Calculated properties

| formula | functional | result |
|---|---|---|
| A15 Nb3Au | revPBE+D3 | spin moment of Nb 0.00 μB |
| C14 Laves phase NbFe2 | rVV10 | spin moment of Nb 0.10 μB; spin moment of Fe 1.37 μB |